Simulation summary

## Al₄LaSc₅ (#123)
PET-OMAD-S (machine-learned potential) results
C44: 44.21 GPa
VRH Poisson's ratio: 0.289
longitudinal sound speed in the polycrystalline material: 5.199 km s⁻¹
polycrystalline transverse sound velocity: 2.834 km s⁻¹
θ_D^el: 342.3 K